RPBE run on one Ni adatom on the Cu(110) surface biaxially compressed by 1.5% (remark: the same calculation in r2SCAN+rVV10 missed its lab check on metal adatoms) finished: adsorption energy from the free atom (negative if bound) = -3.297 eV
DFT (PBEsol) run on a single Ru adatom on two layers of pseudomorphic Cu on W(110) (remark: the same calculation in r2SCAN+rVV10 missed its lab check on metal adatoms; the adatom is metastable, as it's lower once it enters or rearranges the surface; the adatom is partly embedded, or the surface buckles under it; functionals disagree on its spin; the added element's arrangement is assumed) finished: adsorption energy from the free atom (negative if bound) = -5.934 eV
DFT (PBEsol) run on isolated Pd adatom on single-layer WSe2 (remark: the same calculation in r2SCAN+rVV10 missed its lab check on metal adatoms) finished: adsorption energy from the free atom (negative if bound) = -2.389 eV
RPBE run on a single Pt adatom on bare TaC(100) (remark: the same calculation in r2SCAN+rVV10 missed its lab check on metal adatoms) finished: adsorption energy from the free atom (negative if bound) = -4.163 eV
RPBE run on single zirconium atom on the (100) face of platinum (remark: the same calculation in r2SCAN+rVV10 missed its lab check on metal adatoms) finished: adsorption energy from the free atom (negative if bound) = -8.455 eV
DFT (PBEsol) run on single lead atom on the (111) face of aluminum (remark: the same calculation in r2SCAN+rVV10 missed its lab check on metal adatoms) finished: adsorption energy from the free atom (negative if bound) = -3.230 eV
RPBE run on one Ta adatom on the Ru(0001) surface biaxially compressed by 1.5% (remark: the same calculation in r2SCAN+rVV10 missed its lab check on metal adatoms) finished: adsorption energy from the free atom (negative if bound) = -7.106 eV
r2SCAN+rVV10 run on single Ga adatom on a bare TiO2 anatase (101) slab (remark: this method missed its lab check on metal adatoms) finished: adsorption energy from the free atom (negative if bound) = -2.657 eV
rev-vdW-DF2 run on single V adatom on monolayer MoTe2 (remark: the same calculation in r2SCAN+rVV10 missed its lab check on metal adatoms; a closer site of lower spin may have been missed) finished: adsorption energy from the free atom (negative if bound) = -2.011 eV
DFT (PBEsol) run on single zinc atom on the (100) face of molybdenum (remark: the same calculation in r2SCAN+rVV10 missed its lab check on metal adatoms) finished: adsorption energy from the free atom (negative if bound) = -2.391 eV
rev-vdW-DF2 run on lone Pt adatom on the H-terminated 4H-SiC(0001) surface, one H per top-layer Si (remark: the same calculation in r2SCAN+rVV10 missed its lab check on metal adatoms; it has partly or wholly broken a bond of the surface) finished: adsorption energy from the free atom (negative if bound) = -4.201 eV
DFT (PBEsol) run on single cobalt adatom on Ta(110) whose surface layer is a quarter Sb (remark: the same calculation in r2SCAN+rVV10 missed its lab check on metal adatoms; the adatom is metastable, as it's lower once it enters or rearranges the surface; the adatom is partly embedded, or the surface buckles under it; functionals disagree on its spin; the added element's arrangement is assumed) finished: adsorption energy from the free atom (negative if bound) = -5.159 eV
r2SCAN+rVV10 run on a single Co adatom on one layer of pseudomorphic Rh on Ir(111) (remark: this method missed its lab check on metal adatoms; the added element's arrangement is assumed) finished: adsorption energy from the free atom (negative if bound) = -3.849 eV
HSE06+D3(BJ)//r2SCAN+rVV10 run on single Rh atom adsorbed on monolayer 1T-SnS2 (remark: the same calculation in r2SCAN+rVV10 missed its lab check on metal adatoms) finished: adsorption energy from the free atom (negative if bound) = -4.248 eV
DFT (PBEsol) run on single Pt adatom on 3% biaxially tensile-strained Au(111) (remark: the same calculation in r2SCAN+rVV10 missed its lab check on metal adatoms) finished: adsorption energy from the free atom (negative if bound) = -4.672 eV
DFT (PBEsol) run on a single Na adatom on monolayer 1T-PtS2 (remark: the same calculation in r2SCAN+rVV10 missed its lab check on metal adatoms) finished: adsorption energy from the free atom (negative if bound) = -1.798 eV
r2SCAN+rVV10 run on single Co adatom on 3% biaxially tensile-strained Ti(0001) (remark: this method missed its lab check on metal adatoms; the adatom is metastable, as it's lower once it enters or rearranges the surface; functionals disagree on its spin) finished: adsorption energy from the free atom (negative if bound) = -4.008 eV
DFT (PBEsol) run on single Al adatom on clean α-Al2O3(0001) (remark: the same calculation in r2SCAN+rVV10 missed its lab check on metal adatoms) finished: adsorption energy from the free atom (negative if bound) = -2.739 eV
rev-vdW-DF2 run on isolated N adatom on single-layer MoSe2 (remark: not checked against measurements; the adatom is metastable, as it's lower once it enters or rearranges the surface) finished: adsorption energy from the free atom (negative if bound) = -2.413 eV
RPBE run on a single Co adatom on Co(0001) with a quarter monolayer of N (remark: the same calculation in r2SCAN+rVV10 missed its lab check on metal adatoms; the added element's arrangement is assumed) finished: adsorption energy from the free atom (negative if bound) = -3.630 eV
r2SCAN+rVV10 run on single Rh adatom on Rh(111) with 1/4 ML of adsorbed N (remark: this method missed its lab check on metal adatoms; the slab's magnetism may be an artefact; the added element's arrangement is assumed) finished: adsorption energy from the free atom (negative if bound) = -5.398 eV
HSE06+D3(BJ)//r2SCAN+rVV10 run on Bi adatom on bare MgO(100) (remark: the same calculation in r2SCAN+rVV10 missed its lab check on metal adatoms) finished: adsorption energy from the free atom (negative if bound) = -0.689 eV
HSE06+D3(BJ)//r2SCAN+rVV10 run on isolated Ni atom adsorbed on diamond(111) capped by a full monolayer of H, one per top C atom (remark: the same calculation in r2SCAN+rVV10 missed its lab check on metal adatoms; it has partly or wholly broken a bond of the surface) finished: adsorption energy from the free atom (negative if bound) = -0.265 eV
DFT (PBEsol) run on single tungsten atom on the (100) face of niobium (remark: the same calculation in r2SCAN+rVV10 missed its lab check on metal adatoms) finished: adsorption energy from the free atom (negative if bound) = -8.402 eV